Simulation summary

H-terminated diamond(100)-(2×1), one H per dimer atom, etch step (*C)2(*CH)CH + HCl(g) → (*C)2CHCl + *CH2 (HCl breaking the C-C dimer bond), simulation cell of 1.01 nm²
functional: r2SCAN+rVV10
remark: the saddle covers only a later part of the step
C-Cl distance at the transition state (a bond that the reaction forms): 2.64 Å
C-H distance at the transition state (a bond that the reaction forms): 1.10 Å
Cl-H distance at the transition state (a bond that the reaction breaks): 2.24 Å
C-C distance at the transition state (a bond that the reaction breaks): 2.62 Å